First-principles data

formula, symmetry, method, remark, result
B7 In1 N8, Cmm2, PBE+D3(BJ), -, E_f -0.8 eV/atom
Mn1 Rb5 Si2, P63/mmc, DFT (PBE), -, maximum site-projected spin moment 3.790 Bohr magnetons
Ga1 In1 Se1 Te1, P3m1, r²SCAN+D3(BJ), doubtful: it includes the strain energy of another functional's geometry, E_f -0.5 eV/atom
Al1 As3 In3 Sb1, P3m1, PBE+D3, -, Hill shear modulus 24.21 GPa; VRH Young's modulus 62.68 GPa; elastic constant C11 83.39 GPa; elastic constant C12 38.37 GPa; elastic constant C13 27.23 GPa; elastic constant C33 105.5 GPa